DFT results

Calculations on the reaction Ru(chd)(CO)3* → Ru(CO)3* + chd* on Ru(0001) precovered with 1.3 chd per nm² (1.59 nm² cell, chd: 1,3-cyclohexadiene) with optB88-vdW//rev-vdW-DF2 (remark: the same calculation in rev-vdW-DF2 missed its lab check on clean surfaces' barriers; the search may have missed a lower arrangement of the layer) yield an activation energy (Ea) relative to the adsorbed reactant state of 1.18 eV and an apparent activation energy relative to the gas-phase reactant of -2.27 eV.